Simulation summary

We ran HSE on interstitial W in zinc-blende SiGe (space group F-43m) (an ordered alloy, charge +1, spin 1/2, about C3v symmetry, nucleus: Ge with 4 Si at 2.40 to 2.52 Å and 1 W at 2.79 Å, 2.79 Å from the atom with the most spin, mean of 3 alike) (remark: sensitive to the k-mesh; the isotropic part lacks core polarization) and found that its ⁷³Ge hyperfine principal value A_1 (ordered by increasing magnitude) is 0.84 MHz, its principal HFCC A(⁷³Ge), intermediate in magnitude is 1.41 MHz and its largest-magnitude principal value of the ⁷³Ge hyperfine tensor is -12.2 MHz.

When a C substitutional neighboring a N substitutional in Ge (at the measured lattice, charge -2, spin 1/2, about C1 symmetry, nucleus: Ge with 4 Ge at 2.45 to 2.53 Å, 2.53 Å from the atom with the most spin) is calculated with HSE (remark: probably depends on the cell's size; rough, as it's sensitive to the k-mesh; the isotropic part lacks core polarization), the ⁷³Ge hyperfine principal value A_1 (ordered by increasing magnitude) is -19.9 MHz, the principal HFCC A(⁷³Ge), intermediate in magnitude is -20.6 MHz and the largest-magnitude principal value of the ⁷³Ge hyperfine tensor is -30.5 MHz.

When Ge-site Mo in rutile GeO2 (space group P42/mnm, No. 136) (charge 0, spin 1, about D2h symmetry, nucleus: Ge with 6 O at 1.86 to 1.91 Å, 3.47 Å from the atom with the most spin, mean of 4 alike) is calculated with HSE (remark: the isotropic part lacks core polarization), the ⁷³Ge hyperfine principal value A_1 (ordered by increasing magnitude) is -5.98 MHz, the principal HFCC A(⁷³Ge), intermediate in magnitude is -6.01 MHz and the largest-magnitude principal value of the ⁷³Ge hyperfine tensor is -6.75 MHz.